Calculated properties

Crystal  Space group  Functional  Remark  ΔE_mix vs. I4/m Ag4Sn and I4/m Au4Sn [meV/atom]
Ag2Au2Sn  Cm  vdW-DF-cx  doubtful: it includes the strain energy of another functional's geometry  -34.77